InSe (space group P6$_3$/mmc, hexagonal)
functional: DFT-PBE
density of states within about 0.2 eV of the Fermi level: 0.372 states/eV per atom

LaAuGa3 (space group I-4m2)
functional: PET-MAD-S 1.6 (machine-learned potential)
lowest optical phonon at the zone centre (negative if imaginary): 26.21 cm⁻¹

ScInN2 (space group R-3m), +1% biaxial strain in the (0001) plane
functional: MACE-MPA-0 (machine-learned potential)
energy relative to the unstrained cell: 2.996 meV/atom
mean in-plane stress, positive in tension: 3.853 GPa

Zn$_3$SeTe$_2$ (space group P$\bar{3}$m1, trigonal)
functional: DFT-PBE
remark: doubtful: it includes the strain energy of another functional's geometry
formation energy: -0.22 eV per atom

ScLuO3 (space group R32)
functional: MACE-MPA-0+D3(BJ) (machine-learned potential)
bulk modulus: 168 GPa

BiAgO$_2$ (space group R$\bar{3}$m, rhombohedral)
functional: MACE-MPA-0 (machine-learned potential)
energy relative to the P4mm structure: -184.2 meV/atom

TiZrHfPb$_3$O$_9$ (space group P3m1, trigonal)
functional: GLLB-SC
remark: doubtful
mean electron effective mass: 0.51 electron masses

Cu2InGaO4 (space group C2/m), -1% uniaxial strain along [001]
functional: r²SCANh+D4
calculated band gap: 1.63 eV

CdAl5 (space group P2/m)
functional: PBE+D3
remark: doubtful: the k-mesh, or the interpolation on it, may be too coarse
density of states within about 0.2 eV of the Fermi level: 0.378 states/eV per atom

Ru$_2$CaSrO$_6$ (space group Imm2, orthorhombic)
functional: SevenNet-l3i5 (machine-learned potential)
remark: without LO-TO splitting
highest zone-center phonon frequency: 560 cm⁻¹

In3PAsSb (space group Cm), -3.6% biaxial strain in the (001) plane, other dimensions held
functional: MACE-MPA-0 (machine-learned potential)
energy relative to the unstrained cell: 30.78 meV/atom
mean in-plane stress, positive in tension: -4.857 GPa

B$_2$NP (space group P$\bar{6}$m2, hexagonal)
functional: DFT (LDA)
formation energy: 0.05 eV per atom